- cubic diamond (C), substitutional B paired with substitutional B, ground-state configuration in each charge state: r2SCAN meta-GGA defect relaxation volume in charge state -1 at E_F = E_VBM 3.8 Å³, V_rel (q = -1, E_F = CBM) 3.0 Å³, biaxial strain coefficient of the formation energy ((001) plane, tensile strain positive) in charge state -1, Fermi energy at the valence-band maximum -193 meV/%, dE_f/dε for uniaxial stress ∥ [110] (ε > 0 in tension, q = -1, E_F = E_VBM, min. over orientations) -116 meV/%, max ∂E_form/∂ε for [110] uniaxial stress, tension positive, maximum taken over orientations, charge state q = -1, ε_F = VBM -75 meV/%
- Ru(0001) surface covered by disordered RuO2 with 3.8 OH/nm² (Ru native-oxide model), full inhibitor layer of acetylacetone (enol) (bound by Hacac + OH* → C5H7O2* + H2O), 1.57 nm² surface unit cell, packing density 2.5 molecules/nm²: r2SCAN+rVV10 (remark: one patch of a glass that a learned potential made; sensitive to the site) work function 3.94 eV